Simulation summary

[r2SCAN meta-GGA] amorphous indium gallium oxide with an atomic In:Ga ratio of 2:1, Ga atom (bonded to 4 O; 3.66 Å from the defect) at an O vacancy (charge 0; the missing O was bonded to 1 In and 2 Ga; nearest metals Ga at 1.7 Å, Ga at 2.0 Å, In at 2.4 Å, In at 2.9 Å and Ga at 3.7 Å) (remark: such values missed their lab check; a learned potential made the glass; it may ionize in a larger cell): ⁷¹Ga quadrupolar coupling constant C_Q = -15.3 MHz, electric field gradient asymmetry parameter = 0.84
[DD-RSH-CAM] ordered Ga0.25Al0.75P (space group P-43m), C_Ga defect, alloy with ordered site occupancies (remark: a charge may not be stable; this method missed its lab check): transition level ε(+/0) measured from the VBM = 1.79 eV, transition level ε(+/0) measured down from the CBM = 0.67 eV, transition level ε(0/-) measured from the VBM = 1.93 eV, transition level ε(0/-) measured down from the CBM = 0.53 eV
[r2SCAN+rVV10 on rescaled rev-vdW-DF2 geometries] substitutional Sn on the Si site 0.5 Å below the Si/Ti-terminated C54-TiSi2(131) surface, lattice constants ordered a < b < c (remark: the same calculation in rev-vdW-DF2 missed its lab check on pure metals): energy change on replacing one silicon atom with tin (source: solid α-tin, sink: solid silicon) = 0.35 eV, energy of segregation from the corresponding site 4.6 Å deep to this site (negative if favorable) = -1.00 eV
[r2SCAN meta-GGA] CoTi (space group Pm-3m), C trapped at a vacancy of Ti, C next to 2 Co and 4 Ti, one Co atom moved from its own site to a site of Ti (remark: not checked against measurements; run without spin, though r2SCAN and PBEsol would make the crystal ferromagnetic; the whole cell distorts, so it may depend much on the cell's size; the whole cell distorts around the lone vacancy, so it may depend much on the cell's size; a site further from the vacancy may bind it more; the lone vacancy reconstructs, with one Co atom moved from its own site to a site of Ti): binding energy of interstitial carbon to the vacancy excluding ZPE (positive for attraction) = -0.17 eV, binding energy Eb between the vacancy and the C interstitial (zero-point vibrations included, positive if binding is favourable) = -0.17 eV